Simulation summary

compound	space group	system	lab value	theory	remark	highest phonon wavenumber at q = 0 (without LO–TO splitting) [cm⁻¹]
Na2CuBr3	P-3m1	-	-	PBEsol	without LO-TO splitting	212
InB3O6	C2, #5	-	-	MACE-MPA-0 (machine-learned potential)	without LO-TO splitting	1423
BeO	P42/mnm	+2% biaxial strain in the (001) plane	unstrained BeO (bromellite, P63mc): highest zone-centre phonon = 1097 cm⁻¹ (Raman)	PBEsol	without LO-TO splitting	955
rock-salt TiC	Fm-3m	-	-	PET-OMat-S (machine-learned potential)	without LO-TO splitting	467
ordered Hf0.5Zr0.5O2	P-4m2, #115	ε_biax = +1.5% in the (001) plane	-	PET-OMat-S (machine-learned potential)	without LO-TO splitting	617
TiGe	F-43m, #216	-	-	PBE	without LO-TO splitting	244
Ir2Pd	I4/mmm, #139	-	-	PBE	without LO-TO splitting	188
ordered NbS0.5Se1.5	P3m1, #156	-	-	GFN1-xTB (tight binding)	without LO-TO splitting	318
FePt	Pm-3m	-	-	PBE	not the ground state; without LO-TO splitting	160
ordered Sn0.5Ge0.25Si0.25O2	I-4, #82	-	-	SevenNet-l3i5+D3(BJ) (machine-learned potential)	without LO-TO splitting	844
Sn5C3Ge2	Imm2, #44	-	-	PET-OMat-S (machine-learned potential)	without LO-TO splitting	561
RuCuAl	Imma, #74	-	-	PET-OMat-S (machine-learned potential)	without LO-TO splitting	398
Cr2Se3 (dichromium triselenide)	R-3, #148	-	-	MACE-MPA-0 (machine-learned potential)	without LO-TO splitting	236
ordered W0.75Mo0.25O3	P4, #75	ε_biax = -2% in the (100) plane	-	PBEsol	without LO-TO splitting	1063
MgZn5O6	Cm, #8	-	-	rigid-ion Morse (force field)	without LO-TO splitting	669
CdZnS2	R3m	-0.5% biaxial strain in the (10-10) plane	-	PBEsol	without LO-TO splitting	327